First-principles data

α-quartz SiO2(10-10) with 7.6 vicinal silanols per nm², etch step (*O)3Si(OH) + H2O(g) + H2O(g) → (*O)2Si(OH)2 + *OH + H2O(g) (H2O breaking the Si-O back bond, with a second H2O as the proton's relay), 1.31 nm² cell; HSE06-D3(BJ)//r²SCAN+rVV10; computed gap of the thin slab with its surface states (before the step): 7.54 eV; highest occupied level of the slab (before the step, relative to vacuum): -9.41 eV; lowest unoccupied level of the slab (before the step, relative to vacuum): -1.87 eV; computed gap of the thin slab with its surface states (after the step, with any gaseous product gone): 7.38 eV; highest occupied level of the slab (after the step, with any gaseous product gone, relative to vacuum): -8.88 eV; lowest unoccupied level of the slab (after the step, with any gaseous product gone, relative to vacuum): -1.50 eV